Simulation summary

Formula & Method & Remark & Result \\
\hline
tellurium atom replacing selenium in a free-standing 2H-WSe2 monolayer & r2SCAN+rVV10 & a lower bound, as the guest's own compounds aren't counted; not checked against measurements & W-rich formation energy for charge state q = 0, with tellurium supplied from solid Te 0.07 eV; Se-rich formation energy for charge state q = 0, with tellurium supplied from solid Te 0.88 eV \\
an adatom of Te on free-standing monolayer 2H-MoS2 & r2SCAN+rVV10 & not checked against measurements & neutral-state formation energy with the Te chemical potential set to elemental solid Te 1.46 eV \\
carbon atom replacing sulfur in a free-standing 2H-WS2 monolayer & HSE06 & a lower bound, as the guest's own compounds aren't counted; not checked against measurements & E_f (q = 0), W-rich, μ_C from graphite 2.59 eV; E_f (q = 0), S-rich, μ_C from graphite 3.96 eV \\
zirconium atom replacing molybdenum in a free-standing 2H-MoSe2 monolayer & rev-vdW-DF2 & a lower bound, as the guest's own compounds aren't counted; not checked against measurements & defect formation energy in the neutral charge state, Mo-rich limit, hcp Zr reference -0.49 eV; defect formation energy in the neutral charge state, Se-rich limit, hcp Zr reference -2.34 eV \\
Sn adatom on free-standing monolayer 2H-MoTe2 & rev-vdW-DF2 & not checked against measurements & E_f (q = 0) vs. α-Sn 2.11 eV \\
N vacancy filled by SH in a freestanding h-BN monolayer & HSE06 & not checked against measurements & formation energy when neutral (from α-S, H2 gas and N2 gas) 3.28 eV \\